Computed values

transition-state theory on r²SCAN+rVV10 predicts that the etch step (*O)2SiF2 + HF(g) → (*O)SiF3 + *OH (HF breaking the Si-O back bond; once the site has reacted with 1 HF) on a-SiO2, surface OH number density = 4.1 per nm² (four-coordinate silicon site, initial bond distances 1.57 and 1.58 Å to fluorine, 1.59 and 1.61 Å to oxygen, 1.45 nm² cell) (remark: this method missed its lab check on barriers; one patch of a glass that a learned potential made; one site of one small amorphous model; the surface is metastable, as it has a lower form) has a log10 of the gas-surface reaction rate per open site in s⁻¹ at 1 Torr and 250 °C, gas phase as the initial state of -3.7, a log10 of the gas-surface reaction rate per open site in s⁻¹ at 1 Torr and 600 °C, gas phase as the initial state of -1.2, a log10 of the kinetic constant in s⁻¹ for the adsorbed molecule passing over the barrier at 25 °C of -8.9, a log10 of the kinetic constant in s⁻¹ for the adsorbed molecule passing over the barrier at 250 °C of 0.2 and a log10 of the kinetic constant in s⁻¹ for the adsorbed molecule passing over the barrier at 600 °C of 5.1. transition-state theory on rev-vdW-DF2//r²SCAN+rVV10 gives the etch step H2O2(g) → H2O (near the surface, with no covalent bond to it) + O (on a further Si and a further H), with the surface's Si-H parted (the first reaction of H2O2 near the Si-H end group's bond of (*Si)3SiH) on mono-H-terminated Si(111), one H per top-layer Si (1.15 nm² surface cell) (remark: r2SCAN+rVV10 missed its lab check on barriers; another bond may react more easily) a log10 of the gas-surface reaction rate per open site in s⁻¹ at 1 Torr and 25 °C, gas phase as the initial state of -6.2, a log10 of the gas-surface reaction rate per open site in s⁻¹ at 1 Torr and 250 °C, gas phase as the initial state of -2.2, a log10 of the gas-surface reaction rate per open site in s⁻¹ at 1 Torr and 600 °C, gas phase as the initial state of 0.2, a log10 of the kinetic constant in s⁻¹ for the adsorbed molecule passing over the barrier at 25 °C of 1.2 and a log10 of the kinetic constant in s⁻¹ for the adsorbed molecule passing over the barrier at 250 °C of 6.0.